Simulation summary

| Crystal | Symmetry | Case | Theory | Average DOS within approximately ±0.4 eV of the Fermi level [states/eV per atom] |
|---|---|---|---|---|
| thorium antimonide Th5Sb3 | P6_3/mcm, no. 193 | 8 GPa | DFT (PBEsol) | 1.038 |